Computed values

| Compound | Symmetry | Case | Functional | Remark | Result |
|---|---|---|---|---|---|
| PtSi$_2$Zr$_2$ | P4/mbm | - | r²SCAN | - | computed bandgap energy 0.00 eV |
| AgInSr$_6$ | C2/m | H$_{i}^{×}$, 32-atom cell, from the pure elements | MS0 | doubtful: it includes the strain energy of another functional's geometry | formation energy -0.84 eV |
| AsGa$_6$In$_2$Sb$_7$ | Cm | Vac$_{Sb}^{×}$ (site 1 of 7), 48-atom cell, from the pure elements | SCAN+rVV10 | doubtful: it includes the strain energy of another functional's geometry | formation energy 3.05 eV |
| Lu$_2$MgO$_6$Ti | R-3 | - | MACE-MPA-0 (machine-learned potential) | - | minimum optical phonon frequency ω$_{min}$ at the Γ point (imaginary modes negative) 111.1 1/cm |
| K2PbSeTe | P-1 | Ge substituting for Pb, 1 in 6 | DD-RSH-CAM | - | computed max. energy gap near E$_F$ 1.953 eV; computed ε(lowest unoccupied) − ε(highest occupied) 1.953 eV |
| YZnSbO | P4/nmm | (100) surface, 8.1 Å film | PBEsol | - | ionization energy 3.04 eV |
| Ga$_2$In$_3$N$_5$ | Imm2 | Sb$_{N}$ (site 3 of 3), 1 in 15 | r2SCAN+rVV10 | - | substitution energy 3.76 eV |
| Al$_2$InN$_4$Y | P3m1 | In$_{i}^{×}$, under +3% of biaxial strain in the (0001) plane (on the ordered crystal's own axes), 32-atom cell, from the pure elements | HSE06 | doubtful: it includes the strain energy of another functional's geometry | formation energy 4.88 eV |
| Co$_8$Nb$_2$TaTi | P-4m2 | W$_{Nb}$, 1 in 4 | LDA | - | density of states N(E) averaged over approximately E$_F$ ± 0.4 eV 1.490 states/eV per atom; maximum local spin moment 0.001 Bohr magnetons |
| Sr2Pt6BSb | R-3m | C substituting for B, 1 in 4 | PBEsol | doubtful | density of states N(E) averaged over approximately E$_F$ ± 0.4 eV 0.320 states/eV per atom |
| Cu$_2$NbTi$_2$W | P4mm | - | r²SCAN | - | mass per unit volume 9.217 g/cm^3; nearest-neighbor distance averaged over all atoms 2.656 Å; average distance between W and its 14 nearest neighbours 2.920 Å; average distance between Nb and its 14 nearest neighbours 2.943 Å |
| CPdTa$_2$ | R-3m | Vac$_{Ta}^{×}$, 28-atom cell | r²SCAN | - | density of states N(E) averaged over approximately E$_F$ ± 0.4 eV 0.495 states/eV per atom |